Calculated properties

trogtalite (CoSe2) by r²SCAN → CIE L* 72, CIELAB a* -4, CIELAB b* 4, C* value in CIELAB color space 6
monoclinic C4H5N9Zn in P21/c, No. 14 by r²SCAN + spin-orbit coupling → energy separation of the spin-split valence bands 0.00 meV, α (VB spin splitting) 0.00 eV Å, spin-splitting energy ΔE (CB) 0.00 meV, coefficient α of the linear-in-k spin splitting in the conduction band 0.00 eV Å
tetragonal CrHf2Pd in P4/mmm, No. 123 by r²SCAN → site-projected magnetic moment of Hf -0.20 Bohr magnetons, site-projected magnetic moment of Cr 1.71 Bohr magnetons
trigonal CaCs3Np2O9 in P-3m1, No. 164 by r²SCAN → DOS at the Fermi level (SOC included) 0.74 per eV per atom